r²SCAN gives Co at the B position in wurtzite BP (space group P63mc) (1 in 24) a unit-cell parameter a of 3.191 Å, a c-axis lattice parameter of 5.359 Å, a mean dopant-site bond length (CN = 4) of 2.085 Å and a relative change in mean atomic volume of 1.200 %. r²SCAN predicts that Bi at the Hg position in tetragonal HgK2SiTe4 (space group I-42m) (1 in 4) has a unit-cell parameter a of 8.600 Å, a c-axis lattice parameter of 7.367 Å, a mean dopant-site bond length (CN = 4) of 3.043 Å and a relative change in mean atomic volume of 0.901 %. GGA-PBEsol gives AgAu3In (space group C2/c) (remark: doubtful: the k-mesh, or the interpolation on it, may be too coarse) a unit-cell parameter a of 5.114 Å, a length of lattice vector b of 14.55 Å, a c-axis lattice parameter of 5.066 Å and a conventional-cell β of 110.5 degrees. r²SCAN predicts that In at the Si position in monoclinic BaSiSe3 (space group C2/m) (1 in 8) has a unit-cell parameter a of 11.60 Å, a length of lattice vector b of 9.606 Å, a c-axis lattice parameter of 5.297 Å, a mean dopant-site bond length (CN = 4) of 2.557 Å and a relative change in mean atomic volume of 1.097 %. r²SCAN gives rhombohedral HgGe2S2 (space group R-3m) a unit-cell parameter a of 3.600 Å and a c-axis lattice parameter of 32.37 Å. r²SCAN predicts that Re at the Cu position in cubic Pt7Cu intermetallic (space group Fm-3m) (1 in 4) has a unit-cell parameter a of 7.819 Å, a mean dopant-site bond length (CN = 12) of 2.747 Å and a relative change in mean atomic volume of 0.534 %. r²SCAN predicts that Ti3Al7 (space group C2/m) has a unit-cell parameter a of 14.48 Å, a length of lattice vector b of 3.897 Å, a c-axis lattice parameter of 5.630 Å, a mass per unit volume of 3.524 g/cc, a mean distance to the closest neighbouring atom of 2.727 Å and a conventional-cell β of 99.58 degrees. r²SCAN predicts that Hf at the La position in rhombohedral barium lanthanum tantalum oxide (Ba2LaTaO6) (space group R-3) (1 in 4) has a unit-cell parameter a of 6.064 Å, a c-axis lattice parameter of 14.74 Å, a mean dopant-site bond length (CN = 6) of 2.159 Å and a relative change in mean atomic volume of -3.406 %. r²SCAN predicts that Cd at the Ag position in monoclinic AgCsTeS3 (space group P21/c) (1 in 4) has a unit-cell parameter a of 7.843 Å, a length of lattice vector b of 11.05 Å, a c-axis lattice parameter of 8.793 Å, a mean dopant-site bond length (CN = 4) of 2.559 Å and a relative change in mean atomic volume of 0.311 %. r²SCAN gives Pb at the Ga position in tetragonal gallium aluminum nitride (GaAl4N5) (space group I4/m) (1 in 4) a unit-cell parameter a of 6.549 Å, a c-axis lattice parameter of 4.129 Å, a mean dopant-site bond length (CN = 6) of 2.253 Å and a relative change in mean atomic volume of 4.517 %. HSE gives N substituting for O (next to 2 H) in H2FePO5 (space group C2/c) (5% N) (remark: not the ground state) a unit-cell parameter a of 6.702 Å, a length of lattice vector b of 7.859 Å, a c-axis lattice parameter of 7.410 Å, a mean dopant-site bond length (CN = 2) of 1.039 Å and a relative change in mean atomic volume of -0.215 %. r²SCAN predicts that Ga substituting for In in InAl3BAs5 (space group R3m) (1 in 4) has a unit-cell parameter a of 3.948 Å, a c-axis lattice parameter of 48.72 Å, a mean dopant-site bond length (CN = 4) of 2.415 Å and a relative change in mean atomic volume of -1.273 %. HSE predicts that monoclinic Mg16O4AsS11 (space group Cm) has a unit-cell parameter a of 12.30 Å, a length of lattice vector b of 15.40 Å and a c-axis lattice parameter of 9.014 Å. HSE gives O at the F position (next to 1 Ga) in orthorhombic magnesium silver gallium fluoride (MgAg2GaF7) (space group Imma) (1 in 28) a unit-cell parameter a of 7.306 Å, a length of lattice vector b of 10.32 Å, a c-axis lattice parameter of 7.643 Å, a mean shortest interatomic distance from the doping site of 1.955 Å and a relative change in mean atomic volume of -1.318 %. r²SCAN predicts that S substituting for N in Nb2CN (space group Imm2) (12.5% S) has a unit-cell parameter a of 3.028 Å, a length of lattice vector b of 5.783 Å, a c-axis lattice parameter of 5.244 Å, a mean dopant-site bond length (CN = 6) of 2.385 Å and a relative change in mean atomic volume of 2.692 %. r²SCAN gives K substituting for Cs (next to 1 Bi, 4 Cs, 3 Rb and 3 Sb) in Cs4Rb2SbBi (space group P-6m2) (1 in 16) a unit-cell parameter a of 6.485 Å, a c-axis lattice parameter of 11.93 Å, a mean dopant-site bond length (CN = 11) of 4.146 Å and a relative change in mean atomic volume of -0.812 %.